[DFT (PBE)] CaZnOS [P63mc]: formation enthalpy = -1.9 eV/atom
[r2SCAN meta-GGA] Ir2Er6CaPo2 [No. 44]: formation enthalpy = -0.9 eV/atom
[r2SCAN+rVV10] AuMn2TlTe4 [No. 74]: formation enthalpy = -0.3 eV/atom
[HSEsol] FrKAu2Cl6 [I-4m2]: formation enthalpy = -1.1 eV/atom
[r2SCAN meta-GGA] stibnite (antimony sulfide): formation enthalpy = -0.3 eV/atom; vs experimental value: formation enthalpy -36 kcal/mol (298 K)
[r2SCAN meta-GGA] Tl3Zr5 [No. 140]: formation enthalpy = -0.2 eV/atom
[r2SCAN meta-GGA] Pd3Ni9Ti4 [No. 164]: formation enthalpy = -0.5 eV/atom
[DFT (PBEsol)] Mn4ZrAs2 [No. 136]: formation enthalpy = -0.5 eV/atom
[r2SCAN+rVV10] FeTiAs [No. 189]: formation enthalpy = -0.7 eV/atom
[r2SCAN+rVV10] thallium(I) chloride (TlCl) [No. 141]: formation enthalpy = -1.2 eV/atom; vs experimental value: TlCl (CsCl type, Pm-3m): formation enthalpy -204 kJ/mol, or -1.06 eV/atom
[r2SCAN+U] TaCrBa2O6 [No. 194]: formation enthalpy = -3.2 eV/atom
[r2SCAN meta-GGA] ordered Rb0.5K0.5CuF3 [No. 124]: formation enthalpy = -2.4 eV/atom
[r2SCAN meta-GGA] Cu2GeO4 [No. 10]: formation enthalpy = -1.2 eV/atom
[r2SCAN+rVV10] Co2RbTeO6 [No. 5]: formation enthalpy = -1.4 eV/atom
[r2SCAN+rVV10] uranium oxytelluride (UOTe) [No. 129]: formation enthalpy = -2.4 eV/atom
[DFT (PBE)] LiPd2Cu [Fm-3m]: formation enthalpy = -0.3 eV/atom